Simulation summary

| crystal | symmetry | method | total magnetic moment per atom [μB per atom] |
|---|---|---|---|
| NpAsTe | P4/nmm | r²SCAN | 1.2 |
| MnFe<sub>5</sub>Pd<sub>2</sub> | Pmmm | GGA-PBEsol | 2.2 |